PET-OMat-S (machine-learned potential) predicts that ScCo4Sn2Ge4 (space group I-42m, No. 121) has a bulk elastic modulus of 122 GPa.
In the lab, C (Fd-3m) shows a bulk modulus of 460 GPa (diamond). DFT (LDA) predicts that cubic diamond (C) has a bulk elastic modulus of 466 GPa.
HISS predicts that BeZn2CdSeTe3 (space group Cm, No. 8) has a bulk elastic modulus of 53 GPa.
DFT-PBEsol predicts that Pb2Sn2SeTe3 (space group R-3m) has a bulk elastic modulus of 48 GPa.
DFT (r2SCAN) predicts that Nb2VNi (space group Ama2, No. 40) has a bulk elastic modulus of 195 GPa.
PET-MAD-S 1.6 (machine-learned potential) gives Ca2Sc3Se6 (space group C2/m, No. 12) a bulk elastic modulus of 51 GPa.
DFT-PBEsol gives ZrTiNb2N4 (space group P3m1, No. 156) a bulk elastic modulus of 305 GPa.
PET-OMAD-S (machine-learned potential) predicts that PdPt2Pb7 (space group Fmm2) has a bulk elastic modulus of 69 GPa.